Simulation summary

| crystal | case | theory | remark | minimum bond distance r_min(Rh–Rh) [Å] | maximum bond distance r_max(Rh–Rh) [Å] | Rh(surface)-W(adsorbate) bond distance [Å] |
|---|---|---|---|---|---|---|
| uncovered (111) face of rhodium | surface Rh atom (bonded to 9 Rh, and to W of the adsorbate; 0.1 Å below the adsorbate-free surface's top heavy atom) beside intact adsorbed WCl5, surface coverage 1.01 nm⁻² | r2SCAN+rVV10 | includes a rearrangement of the slab; may be in another magnetic state; at best metastable, as a reacted form is lower | 2.60 | 2.74 | 2.44 |